{"formula": "Sb₂SSeTe", "sg": "P2₁/m", "xc": "PET-OMat-S+D3(BJ) (machine-learned potential)", "volume per atom [A^3/atom]": 28}